Task: estimate the r²SCAN result for a neutral Pt vacancy in PtS (space group P42/m).
Answer: change of the net moment by a vacancy 0.00 μB

Q: What does HSE06 give for S2 Se1 Zn3 (space group #9)?
A: The calculated least direct gap is 2.99 eV and the calculated band gap with spin-orbit coupling is 2.93 eV.

Task: estimate the HSE06+D3 result for a neutral S vacancy defect in Ag2 Ga2 S1 Se3 (space group #5).
Answer: change of the net moment by a vacancy 0.00 μB

Task: estimate the r2SCAN+rVV10 result for a (021) slab of Cu3 Se2 Te2 V1 (space group #35) (remark: may be polar).
Answer: surface energy 0.73 J/m2

Q: What does r²SCAN give for SrPd4Au8 (space group I4/mmm)?
A: The shear modulus is 32 GPa and the Young's modulus is 89 GPa.

Q: What does r²SCAN give for a (101) slab of Bi3 O28 Pa1 Y12 (space group #12)?
A: The surface energy is 0.85 J/m2.

Q: What does r²SCAN give for a (100) slab of Al1 Cu5 Pd4 (space group #2)?
A: The adsorption energy of CO by r2SCAN is -1.40 eV.

Q: What does HSEsol give for Ca1 F6 Lu1 Na1 (space group #44)?
A: The magnetic moment is 0.00 μB/atom.